Simulation summary

[r²SCAN] Ni2Th7O12 (Cmmm) (remark: the magnetic order is undecided): magnetic moment = 0.00 Bohr magnetons per atom
[r²SCAN] rhombohedral Ir5Al4Si (No. 166): ρ = 13.61 g/cm³, energy relative to competing phases = 115 meV per atom, E_coh = 6.33 eV per atom, DOS at the Fermi level = 0.54 per eV per atom
[r²SCAN] cubic LaAcCoAlO6 (No. 216), (110) surface, non-spin-polarized: ionisation energy = 5.58 eV
[r²SCAN] trigonal KNa11Rh6F36 (No. 143), (0001) surface (remark: may be polar): specific surface energy = 0.20 J/m2
[r²SCAN] Fe3Co2Ge3 (P63/mcm), interstitial H (remark: in a cell of 16 atoms): binding energy of a single interstitial H atom = 0.04 eV, relaxation volume of one H interstitial = -0.2 Å^3
[r²SCAN] tetragonal Ta2Ru2SnTe (No. 122): magnetic moment = 0.00 Bohr magnetons per atom
[HSE06] monoclinic BaMg3Ga2Ge2O10Cl2 (No. 11): volume per atom = 13.8 Å³/atom
[r²SCAN] monoclinic ZnGe2O5 (No. 14): shear elastic modulus = 55 GPa, elastic modulus (E) = 141 GPa
[r2SCAN+rVV10] tetragonal Au2InAlS4 (No. 121): volume per atom = 22.1 Å³/atom
[r2SCAN+rVV10] monoclinic TiGe2F8 (No. 14): shear elastic modulus = 18 GPa, elastic modulus (E) = 46 GPa
[r2SCAN+rVV10] trigonal BaZn2As2 (No. 164): compression modulus = 60 GPa
[r²SCAN] RhAuSn2 (P-3m1): magnetic moment = 0.00 Bohr magnetons per atom
[RPA, on RPBE's structures] monoclinic NiPt4Te4 (No. 10), (001) surface, sites: 1: H adsorption energy (RPA) = -0.65 eV
[r2SCAN+U] monoclinic Mg8TiMo15O32 (No. 12): compression modulus = 158 GPa
[r2SCAN+rVV10] CsLiAl2Te2Se2 (C2/m): magnetic moment = 0.00 Bohr magnetons per atom
[RPBE] cubic LiHfCu4 (No. 216): C adsorption energy (RPBE) = 2.73 eV
[r²SCAN] hexagonal Y2CSe (No. 194): ΔH_f = -1.40 eV per atom
[r²SCAN] orthorhombic Mg2Ta2Mo3N8 (No. 63): ρ = 8.70 g/cm³, energy relative to competing phases = -15 meV per atom, E_coh = 6.06 eV per atom
[learned potential, on a structure that it relaxed and DFT didn't] orthorhombic TlScHfSe4 (No. 62), (001) surface: E_ads of CO (MLIP energy and geometry, no DFT relaxation) = -0.51 eV
[r²SCAN] ScPt2 (I41/amd), (118) surface: specific surface energy = 1.87 J/m2
[r2SCAN+rVV10] cubic Ba2BiAlO6 (No. 225), V_O^{0} defect: vacancy-induced Δμ_tot = 0.00 Bohr magnetons
[r²SCAN] trigonal NiRu2Os7Cu6Zn2H2 (No. 156): magnetic moment = 0.00 Bohr magnetons per atom
[r2SCAN+rVV10] Sr8SiTe5Br2 (I4/mmm): compression modulus = 34 GPa
[r²SCAN] pyrochlore bismuth zirconate: ρ = 7.67 g/cm³, energy relative to competing phases = 75 meV per atom, E_coh = 5.81 eV per atom